formula, space group, observed, functional, remark, formation energy [eV per atom]
ordered Ta0.8Nb0.2N, P-6m2, -, PBE, doubtful: it includes the strain energy of another functional's geometry, -1.16
Ge2Sb2Te5, Cm, "Ge2Sb2Te5 (layered tetradymite-like, P-3m1): formation enthalpy = -96.16 kJ/mol, or -0.1107 eV/atom (298 K, silver-saturated, extrapolated from 455-505 K, EMF of galvanic cells)", PBEsol, -, -0.06
delafossite TaCuN2, R-3m, -, MACE-MPA-0 (machine-learned potential), -, -0.61
Al3B3N4As2, Cm, -, PET-OMAD-S (machine-learned potential), -, -0.41